Hf5Pt2Cu3In3Sn2 (Cm) was studied in r²SCAN, where its bulk modulus B equals 127 GPa. The (010) surface of TiV2O4 (Cmmm) was studied in r²SCAN, where its molecular NH<sub>3</sub> adsorption energy (DFT, r2SCAN) equals -1.37 eV. Within r²SCAN, the (401) surface of GeAs (C2/m) (remark: may be polar) is found to have a specific surface energy of 0.12 J/m^2. The (30-32) surface of Sn2GeO6 (P321) was studied in r²SCAN+rVV10, where its specific surface energy equals 1.81 J/m^2. SrCaBe2O4 (I-4) was studied in evGW0, where its calculated band gap E<sub>g</sub> equals 7.87 eV. orthorhombic Y<sub>10</sub>Ge<sub>5</sub>Sb (Amm2) was studied in r²SCAN, where its bulk modulus B equals 74 GPa. Within r²SCAN+rVV10, BaSrCrTaO6 (F-43m) is found to have a volume magnetization μ<sub>0M</sub> of 0.00 T. Within r²SCAN, triclinic Ca<sub>4</sub>TiSn<sub>3</sub>O<sub>12</sub> (P-1) is found to have a volume of 12.1 A^3/atom. orthorhombic SrRhPtSi (Cmcm) was studied in r²SCAN, where its volume equals 19.3 A^3/atom. Within r²SCAN, tetragonal Pa<sub>3</sub>SbN<sub>4</sub> (P4/mmm) is found to have a volume of 17.0 A^3/atom. Within r²SCAN, orthorhombic Ti<sub>2</sub>TaO<sub>2</sub>N (Pmm2) is found to have a shear modulus of elasticity of 159 GPa and an E-modulus of 394 GPa. a rhombohedral Co<sub>2</sub>O<sub>3</sub>(01-12) slab (R-3c) (non-spin-polarized) was studied in r²SCAN+U, where its valence band maximum below the vacuum level equals 6.31 eV. Within r²SCAN, cubic V<sub>3</sub>Pd<sub>25</sub>In<sub>4</sub> (Fm-3m) (remark: the magnetic order is undecided) is found to have a net magnetization of 0.19 Bohr magnetons per atom. Within r²SCAN, an orthorhombic TaNbSi(011) slab (Fmmm) (remark: on (011), C next to Ta, H to Nb and Ta) is found to have a r2SCAN dissociative adsorption energy of CH<sub>4</sub> (adjacent fragments) of -1.03 eV. Within r²SCAN, a tetragonal LiMgNi<sub>3</sub>Al<sub>2</sub>(001) slab (I4mm) (non-spin-polarized) is found to have a specific surface energy of 0.52 J/m^2. orthorhombic MoIr<sub>2</sub> (Cmcm) was studied in r²SCAN, where its shear modulus of elasticity equals 201 GPa and its E-modulus equals 506 GPa. Within r²SCAN, monoclinic Hf<sub>5</sub>TaPt<sub>6</sub>In<sub>4</sub>Sb<sub>2</sub> (C2) is found to have a crystal density of 12.84 g/cm³, an E<sub>hull</sub> (compound itself excluded from the hull) of 32 meV/atom, a crystal binding energy relative to isolated atoms of 5.83 eV/atom and a total density of states (TDOS) at E<sub>F</sub> of 0.51 per eV per atom. Within r²SCAN, ScNiRh2B (P4/mmm) is found to have a calculated band gap E<sub>g</sub> of 0.00 eV. A neutral Pt vacancy in Pt7Zn (Fm-3m) was studied in r²SCAN with the RPA's correction, where its formation energy of a neutral Pt vacancy including the random phase approximation correction equals 1.30 eV. Within r²SCAN+rVV10, tetragonal CsK<sub>2</sub>In<sub>2</sub>AlSe<sub>6</sub> (I4cm) is found to have a volume of 28.8 A^3/atom. monoclinic BaMn<sub>3</sub>(P<sub>2</sub>O<sub>7</sub>)<sub>2</sub> (P2<sub>1</sub>/c) was studied in r²SCAN+U, where its calculated band gap E<sub>g</sub> equals 4.14 eV. Within r²SCAN+rVV10, La5Ni2PtGa2Si3BrF (R3m) is found to have an average surface energy of the equilibrium crystal shape of 0.65 J/m^2, a fraction of the Wulff shape covered by the predominant {hkl} family of 64 %, an equilibrium crystal shape (ECS) flatness of 3.71, an elongation of the equilibrium crystal shape of 1, an equilibrium morphology sphericity of 0.70 and a formation energy of a 5 nm nanoparticle of -1.143 eV/atom. a monoclinic MnNb<sub>35</sub>N<sub>18</sub>(001) slab (Cm) was studied in r²SCAN, where its specific surface energy equals 2.76 J/m^2. Within derived from HSE06+D3, and from the study of self-trapping (r²SCAN+rVV10, with the carrier's self-interaction removed), with any spin-orbit correction, trigonal CdCl<sub>2</sub> (P-3m1) is found to have a calculated band gap (including any spin-orbit correction) minus the self-trapped hole level depth of 2.83 eV.